DFT results

## NaMgHCl₂ (#10)
PW91 results
mean electron mass: 0.45 electron masses

## ZrGeSi₂O₈ (#156)
DFT-PBEsol results
mean electron mass: 0.71 electron masses

## LaYO₃ (#12), -3% biaxial strain in the (001) plane, other dimensions held
mBJ results
mean electron mass: 2.27 electron masses

## AgInCl₄ (#12)
DFT-r2SCAN results
mean electron mass: 0.50 electron masses

## In₂GaAlSe₆, sheet
DFT-PBE results
mean electron mass: 0.32 electron masses

## YInAlN3 (P21), +1.2% shear strain between [100] and [010]
DFT-PBEsol results
mean electron mass: 0.37 electron masses

## TiO₂(B) (#12), -1.5% biaxial strain in the (001) plane
GFN1-xTB (tight binding) results
remark: doubtful
mean electron mass: 2.27 electron masses
observed: unstrained TiO2 (anatase, I41/amd): electron mass 1 m_e (smallest effective mass, slightly oxygen-deficient)

## LuYSc₂O₆ (#123), on the lattice of LuYAl2O6
AM05 results
mean electron mass: 0.45 electron masses